{"formula": "RuPd₄Al₅", "sg": "P4/mmm", "xc": "DFT (r2SCAN)", "plasma frequency [eV]": 5.93, "rms Fermi velocity [×10⁵ m/s]": 8.61, "resistivity times mean free path [×10⁻¹⁶ Ω m²]": 12.2, "lowest plasma frequency [eV]": 4.49, "highest plasma frequency [eV]": 6.54, "resistivity times mean free path along best axis [×10⁻¹⁶ Ω m²]": 10.0}
{"formula": "Ba₈Bi₃Sb₂", "sg": "Cmmm", "xc": "r²SCAN+rVV10", "plasma frequency [eV]": 1.04, "rms Fermi velocity [×10⁵ m/s]": 2.97, "resistivity times mean free path [×10⁻¹⁶ Ω m²]": 148, "lowest plasma frequency [eV]": 0.98, "highest plasma frequency [eV]": 1.11, "resistivity times mean free path along best axis [×10⁻¹⁶ Ω m²]": 133}
{"formula": "La₃Pd₂Au", "sg": "R3̄c", "xc": "DFT (r2SCAN)", "plasma frequency [eV]": 2.61, "rms Fermi velocity [×10⁵ m/s]": 2.88, "resistivity times mean free path [×10⁻¹⁶ Ω m²]": 22.1, "lowest plasma frequency [eV]": 2.28, "highest plasma frequency [eV]": 3.17, "resistivity times mean free path along best axis [×10⁻¹⁶ Ω m²]": 14.7}
{"formula": "Ag3ReBr2Cl6", "sg": "C2/m", "xc": "r²SCAN+rVV10", "plasma frequency [eV]": 1.32, "rms Fermi velocity [×10⁵ m/s]": 2.23, "resistivity times mean free path [×10⁻¹⁶ Ω m²]": 69.0, "lowest plasma frequency [eV]": 0.64, "highest plasma frequency [eV]": 1.79, "resistivity times mean free path along best axis [×10⁻¹⁶ Ω m²]": 41.9}
{"formula": "MgZr4Ag", "sg": "P4/mmm", "xc": "DFT (r2SCAN)", "plasma frequency [eV]": 3.31, "rms Fermi velocity [×10⁵ m/s]": 3.55, "resistivity times mean free path [×10⁻¹⁶ Ω m²]": 18.0, "lowest plasma frequency [eV]": 3.28, "highest plasma frequency [eV]": 3.37, "resistivity times mean free path along best axis [×10⁻¹⁶ Ω m²]": 16.7}
{"formula": "InSnSb", "sg": "R3m", "xc": "r²SCAN+rVV10", "plasma frequency [eV]": 5.16, "rms Fermi velocity [×10⁵ m/s]": 8.49, "resistivity times mean free path [×10⁻¹⁶ Ω m²]": 16.7, "lowest plasma frequency [eV]": 5.02, "highest plasma frequency [eV]": 5.45, "resistivity times mean free path along best axis [×10⁻¹⁶ Ω m²]": 14.6}
{"formula": "Ba₅Mg₄Zn₄", "sg": "I4/m", "xc": "DFT (r2SCAN)", "plasma frequency [eV]": 2.29, "rms Fermi velocity [×10⁵ m/s]": 2.89, "resistivity times mean free path [×10⁻¹⁶ Ω m²]": 29.6, "lowest plasma frequency [eV]": 1.80, "highest plasma frequency [eV]": 3.03, "resistivity times mean free path along best axis [×10⁻¹⁶ Ω m²]": 17.3}
{"formula": "La3Pd2Pt2Ge4", "sg": "Immm", "xc": "DFT (r2SCAN)", "plasma frequency [eV]": 3.52, "rms Fermi velocity [×10⁵ m/s]": 4.08, "resistivity times mean free path [×10⁻¹⁶ Ω m²]": 17.4, "lowest plasma frequency [eV]": 2.90, "highest plasma frequency [eV]": 3.93, "resistivity times mean free path along best axis [×10⁻¹⁶ Ω m²]": 13.6}